Calculated properties

With PBE0-D3(BJ) on r2SCAN+rVV10 geometries, we obtain for the reaction Zr-O + H2S → Zr-SH + H-O of one molecule with one Zr-O bond in amorphous ZrO2 (mean over 2 typical bonds) (remark: barely checked against measurements; a learned potential made the glass; probably about 0.2 eV too low, to judge by coupled cluster on molecules; the search is unsure in glasses with a metal; many such bonds gave no path; the molecule may have easier ways to react; at some sites the attacked bond doesn't fully break; at some sites a higher saddle may lie on the way) a transition-state energy (relative to the free gas and the empty glass) of 3.25 eV.
With PBEsol ΔSCF on r2SCAN+rVV10 geometries, we obtain for a surface Co atom (bonded to 7 Si, and to Br of the adsorbate; 0.5 Å below the adsorbate-free surface's top heavy atom; one of 2 alike) beside reacted SiBr4 (split into Br2Si (on Co and Si) and 2 × Br (on Co and Si)) on bare CoSi2(111), ending in a Si-Co-Si trilayer (coverage 0.91 per nm²) (remark: its lab check passed, but had no case like this; other products may be lower) a core-level Co 2p3/2 binding-energy shift (relative to the substrate's own line) of -0.25 eV.
Calculations on gaseous ScBr3 (name: scandium tribromide) with G0W0@ωB97X-D3(BJ)//ωB97X-D3(BJ) (remark: not checked against measurements) yield a binding energy of occupied level 7 (counted from the highest, with levels of like energy grouped) of 24.0 eV.
With DFT (PBEsol), we obtain for wurtzite GaN with Sr on 25% of the cation sites and Ti on 25% of the cation sites (stress-free, one quasi-random Ga24Sr12Ti12N48 cell) (remark: the same calculation in r2SCAN+rVV10 missed its lab check) an optical permittivity perpendicular to c of 6.97 and an optical permittivity along c of 6.94.
Calculations on the etch step (*Si)SiF3 + Cl(g) → *Si• + SiClF3(g) (Cl• breaking the last Si-Si back bond; once the site has reacted with 2 F2) on dimer-reconstructed Si(100)-(2×1) surface with each dimer atom capped by one F (1.18 nm² cell) with HSE06-D3(BJ)//r2SCAN+rVV10 with a CCSD(T) cluster correction (remark: not checked against measurements; its electronic state is in doubt; without the halogen atom's spin-orbit coupling) yield a reaction energy (from the separated reactants to the adsorbed products, before desorption) of -2.77 eV.
With DD-RSH-CAM + a hydrogenic model with r2SCAN's band mass, we obtain for an Y substitutional on Pb (YPb) in rocksalt lead monosulfide (remark: spin-orbit coupling matters here, and is left out; this method missed its lab check) a transition level above valence band (+1/0) of 0.59 eV and a transition level below conduction band (+1/0) of 0.00 eV.
Calculations on an O vacancy near the interface of SiO2 on the polar faces of 4H-SiC (3.1 Å into the amorphous SiO2 from interface 1, the Si face, (0001), of 4H-SiC against SiO2, total charge 0, reaction: Si-Si + NH3 → Si-NH2 + H-Si) with HSE06 hybrid DFT (remark: one path at one site in one model; the bonds that change differ from those named; an end point may not be fully relaxed; the products have a lower arrangement; not checked against measurements) yield an energy of the final state relative to the neutral site alone and NH3 in the gas of 0.09 eV.
With r2SCAN ΔSCF, we obtain for a Mg–vacancy defect pair (MgGa–VGa) in cubic gallium monoarsenide (charge -2, atom: Mg with 4 As at 2.55 to 2.73 Å, part of the defect) (remark: such values missed their lab check, which had only other elements; one k-point can split like atoms by about 0.3 eV; the frozen core may make Mg's shifts 10 to 20% too large) a core-level Mg 2p binding-energy shift (relative to Mg on Ga's site at charge -1) of 0.41 eV, an initial-state part of the Mg 2p shift (relative to Mg on Ga's site at charge -1) of 0.52 eV and a final-state (screening) part of the Mg 2p shift (relative to Mg on Ga's site at charge -1) of -0.11 eV.
Calculations on a Si monovacancy near the interface between Si3N4 and Si(111) (0.7 Å into the Si from interface 1, at a site bonded to 1 N + 3 Si) with HISS (remark: one site in one model; a nearby site is lower; a lower state of another sort isn't counted; the same calculation in HSE06 missed its lab check) yield a transition level above valence band of Si (0/-1) of 1.00 eV.
With r2SCAN ΔSCF on r2SCAN+rVV10 geometries, we obtain for an O atom (in C2H6ClO3Si; bonded to O and C; accepting an H bond from O) of the adsorbed product of the step O-SiMe2Cl* + O3 → O-SiMeCl(OOOMe)* (earlier: SiMe2Cl2 binds at O-H and loses Cl as HCl) on OH-terminated α-cristobalite SiO2(101) bearing 4.9 single Si–OH groups per square nanometer (coverage 0.61 per nm²) (remark: not checked against measurements; the product may have lower forms) an initial-state part of the O 1s shift (relative to O bonded to O in gaseous O3) of -0.24 eV.
Calculations on Co on Sn's site in rutile SnO2 in P42/mnm (neutral, 1 unpaired electron, 1e20 defects/cm³, averaged over directions) with HSE06 (partly with r2SCAN force constants) + T-matrix and Boltzmann transport (remark: the same calculation in r2SCAN missed its lab check; leaves out scattering by the defect's spin or reorientation) yield a lattice thermal conductivity at 200 K of 62.6 W/(m K), a lattice thermal conductivity at 400 K of 29.5 W/(m K) and a lattice thermal conductivity at 600 K of 19.3 W/(m K).
With HSE06 hybrid DFT, we obtain for interstitial In near the interface of amorphous Al2O3 on amorphous InGa3Zn2O8 (5.7 Å into the amorphous InGa3Zn2O8 from interface 2, bonded to 6 O at charge +3, bonded to 1 In + 3 O at charge +1) (remark: one site in one model; a metastable level; the glass itself may hold the carrier; this method missed its lab check) a transition level above valence band of amorphous InGa3Zn2O8 (+2/+1) of 2.46 eV, a transition level below conduction band of amorphous InGa3Zn2O8 (+2/+1) of 0.40 eV, a transition level above valence band of amorphous Al2O3 (+2/+1) of 2.05 eV and a transition level below conduction band of amorphous Al2O3 (+2/+1) of 3.38 eV.